First-principles data

rhombohedral Cs2HF in R-3m, rhombohedral, uniaxially strained by +2.4% along [0001], zero transverse strain by PBE → average nearest-neighbor distance 3.131 Å, shortest F nearest-neighbour distance 3.106 Å, longest F–neighbour distance in the first coordination sphere 3.106 Å
orthorhombic ordered Rb0.5Li0.5TaO3 in Pmm2, orthorhombic, uniaxially strained by +2% along [100], zero transverse strain by PET-OMAD-S (machine-learned potential) → total energy per atom referenced to zero strain 5.605 meV/atom, σ (uniaxial, tension positive) 6.959 GPa
monoclinic CdSnO3 (cadmium tin oxide) in C2/m, monoclinic, -3% isotropic strain within the (010) plane by PBE → V/N 14 Å^3/atom
Hf2Si2SeS in P4mm, +0.5% uniaxial strain along [001] by PBE → lattice parameter along the a axis 3.555 Å, lattice parameter c 8.396 Å, volumetric mass density 8.204 g/cc, average nearest-neighbor distance 2.641 Å, shortest Se nearest-neighbour distance 2.738 Å, longest Se–neighbour distance in the first coordination sphere 2.738 Å
PbHgS2 in R-3m by r2SCAN+rVV10 (remark: doubtful) → harmonic mean of the directional hole effective masses 0.334 m_0
tetragonal Pb3HfTi2O9 (lead hafnium titanium oxide) in P4/mmm, tetragonal by MACE-MPA-0 (machine-learned potential) (remark: without LO-TO splitting) → ω_max(Γ) 767 cm-1
FeCoSn2 in P21 by LDA → D(E) averaged from about 0.2 eV below to about 0.2 eV above EF 0.771 states/eV per atom, spin polarization ratio near the Fermi energy -55.76 %, largest atomic spin magnetic moment 1.396 μ_B
ilmenite-type TiNiO3, +1.2% isotropic strain within the (0001) plane by rigid-ion Morse (force field) → total energy per atom referenced to zero strain 3.792 meV/atom, average in-plane stress (tensile positive) 4.802 GPa
hexagonal TiP (titanium phosphide) in P-6m2, hexagonal by MACE-MPA-0 (machine-learned potential) → total energy with respect to the P63/mmc structure 48.24 meV/atom
tetragonal BaCo2As2 (barium cobalt arsenide) in I4/mmm, tetragonal, +3% isotropic strain within the (001) plane by MACE-MPA-0 (machine-learned potential) → total energy per atom referenced to zero strain 8.527 meV/atom, average in-plane stress (tensile positive) 2.138 GPa
Fe3Co2Pt in P-3m1, +3.38% shear strain between [11-20] and [0001] by PBE → net magnetic moment μ 2.1 Bohr magnetons per atom
monoclinic Ta-Mo compound Ta6Mo in C2/m, monoclinic, +1% [010] uniaxial strain by SevenNet-0 (machine-learned potential) → total energy per atom referenced to zero strain 0.443 meV/atom, σ (uniaxial, tension positive) 0.779 GPa